Simulation summary

Ca2HgF6 [Immm], +2.4% biaxial strain in the (001) plane, other dimensions held
functional: AM05
calculated smallest direct gap: 3.052 eV

YCuOTe [P4/nmm]
functional: r²SCAN
elastic constant C33: 110.7 GPa
elastic constant C44: 25.22 GPa
Poisson's ratio (Hill average): 0.307
longitudinal speed of sound in a polycrystal: 4.455 km/s
transverse speed of sound in a polycrystal: 2.350 km/s
elastic Debye temperature: 295.1 K

Mg$_2$RuGa$_3$ [R$\bar{3}$m], biaxial ε$_∥$ = -3%, (0001) plane
functional: r²SCAN
remark: without LO-TO splitting
highest zone-center phonon frequency: 341 cm⁻¹

Sc$_2$TiN [Immm]
functional: PBEsol+DMFT
largest lasting moment of a d shell in the paramagnet: 0.166 μB
largest instantaneous moment of a d shell: 1.567 μB
mass enhancement of the quasiparticles: 1.101

orthorhombic WTiMo2Te8 [#25], at 1.5 GPa
functional: mBEEF
density of states within about 0.4 eV of the Fermi level: 0.412 states/eV per atom

CdSc$_2$S$_4$ [P$\bar{4}$2m]
functional: N12
hole mass (harmonic mean over directions): 1.603 m_e
shear modulus (Hill average): 11.70 GPa
Young's modulus (Hill average): 30.94 GPa
elastic constant C11: 40.10 GPa
elastic constant C12: 27.66 GPa

Hg$_6$S$_2$TeSe$_3$ [P1]
functional: r²SCAN
density: 7.721 g/cm³
mean distance to the nearest neighbour: 2.619 Å
lattice constant a: 7.130 Å
lattice constant b: 7.534 Å
lattice constant c: 7.540 Å
mean distance from Se to its 4 nearest neighbours: 2.686 Å

Pb$_4$ZnS$_3$Se$_2$ [R3m]
functional: HSE06
formation energy: -0.55 eV per atom

PbHg$_2$ZnTe$_4$ [P$\bar{4}$m2]
functional: r²SCAN
remark: without LO-TO splitting
highest zone-center phonon frequency: 167 cm⁻¹

KNa$_2$Au$_3$SbAs [R3m]
functional: WC
formation energy: -0.39 eV per atom

Hf$_2$SnNbO$_8$ [Cmm2]
functional: r²SCAN
lowest optical phonon at the zone centre (negative if imaginary): 99.84 cm⁻¹

TiVW [I4mm]
functional: SevenNet-l3i5 (machine-learned potential)
formation energy: -0.13 eV per atom

ZnWN2 [P63mc]
functional: PBEsol
lowest optical phonon at the zone centre (negative if imaginary): 51.05 cm⁻¹

Zn2SnSiN4 [Pm]
functional: r²SCAN
remark: doubtful: the gap is so narrow that the bands may be inverted
mean electron effective mass: 0.14 electron masses

Li3Ag3In2Al4Se12 [I-4]
functional: r2SCAN+D3(BJ)
calculated band gap: 2.09 eV

TaWMoP$_3$ [Cm]
functional: PET-MAD-S 1.6 (machine-learned potential)
shear modulus (Hill average): 118.5 GPa
Young's modulus (Hill average): 297.4 GPa
Poisson's ratio (Hill average): 0.255
longitudinal speed of sound in a polycrystal: 5.915 km/s
transverse speed of sound in a polycrystal: 3.393 km/s
elastic Debye temperature: 456.1 K